Computed values

At the PBEsol level, the (100) facet of monoclinic cobalt indium antimonide Co2InSb [C2/m] (d_slab = 6.0 Å) shows a work function of 4.31 eV.